DFT results

Crystal & Symmetry & System & Theory & Result \\
\hline
zinc-blende GaP & - & ruthenium dopant on a gallium site, net charge +1 e & r2SCAN & on-site force constant of Ru (in any direction) 19.0 eV/Å² \\
wurtzite AlN & P63mc & interstitial Ru, charge +2 & PBEsol & on-site force constant of Ru (softest direction) 29.0 eV/Å²; on-site force constant of Ru (intermediate direction) 41.4 eV/Å²; on-site force constant of Ru (stiffest direction) 41.4 eV/Å² \\